Computed values

Task: estimate the PBEsol result for a two-dimensional crystal of SnWMoS$_{6}$.
Answer: electron affinity χ 5.41 eV

Task: estimate the r2SCAN result for the (11-20) surface of In2Ga3AsSb4 in R3m (6.6 Å film).
Answer: electron affinity χ 4.47 eV